{"compound": "gaseous VI3⁺", "system": "doublet, cation of: vanadium triiodide", "method": "PBE0-D3(BJ)//ωB97X-D3(BJ)", "Eel(quartet) − Eel(doublet) [eV]": 0.70}